Simulation summary

## YBr + O⁺ + 2e⁻ channel in the electron ionization of gas-phase YOBr
B2GP-PLYP-D3(BJ)//ωB97X-D3(BJ) results
remark: not checked against measurements
thermochemical threshold at 0 K: 20.33 eV

## bare Ru(0001), reaction [C4H9S]* + Ru(EtCp)(dmpd) → dmpd* + [C4H9S]Ru(EtCp) (Ru(EtCp)(dmpd) = (2,4-dimethylpentadienyl)(ethylcyclopentadienyl)ruthenium) at a full inhibitor layer of butanethiol (bound by BuSH → C4H9S* + ½ H2; 5.7 per nm²), less one molecule per cell,, 1.57 nm² cell, gas at 10 Pa
transition-state theory on optB88-vdW//r2SCAN+rVV10 results
remark: not checked against measurements; a higher saddle may lie on the way; from a constrained structure, not a true saddle; with estimated vibrations
log10(k/s⁻¹) from the adsorbed state at 250 °C: -18.6

## dissociative electron attachment to gas-phase Ga(OAc)2 producing Ga(OAc)⁻ and OAc
r2SCAN-D4//ωB97X-D3(BJ) results
remark: not checked against measurements
thermochemical threshold at 0 K: 2.10 eV

## monoclinic (P21/c) HfO2 with Cd on 9.38% of the cation sites and compensating vacancies on 4.69% of the O sites, stress-free, one quasi-random Hf29Cd3O61 cell
HSE06 on r2SCAN+rVV10 geometries results
remark: not checked against measurements
calculated energy gap (counting any defect levels): 4.67 eV